Within r2SCAN+D3(BJ), As2S2Se in R-3m (+1.5% biaxial strain in the (0001) plane, other dimensions held) is found to have a hole effective mass mh* harmonically averaged over directions of 0.523 m0, a ΔE vs. the undeformed cell of 4.499 meV/atom and a mean in-plane stress σ∥ (positive = tensile) of 2.284 GPa.
Within PBEsol, trigonal Al3InSbAs3 in P3m1, trigonal (biaxial ε∥ = +2%, (0001) plane) is found to have a hole effective mass mh* harmonically averaged over directions of 0.168 m0, a ΔE vs. the undeformed cell of 8.216 meV/atom and a mean in-plane stress σ∥ (positive = tensile) of 2.505 GPa.